| crystal | case | theory | remark | Np↑ − Np↓ in the atom's PAW sphere [electrons] |
|---|---|---|---|---|
| low quartz (SiO2) | carbon-vacancy pair (CSi–VO), charge +1, spin 1/2, about C1 symmetry, nucleus: O with 2 Si at 1.62 Å, 1.62 Å from the atom with the most spin, the lower in isotropic coupling's size of 2 such | HSE06 | this charge is never the stable one | 0.031 |
| m-HfO2 | substitutional iron impurity at the hafnium site (FeHf), charge 0, spin 2, about C1 symmetry, nucleus: O with 1 Fe at 2.02 Å and 2 Hf at 2.06 to 2.12 Å, 2.02 Å from the atom with the most spin | HSE06 | the ground state is unsure | 0.131 |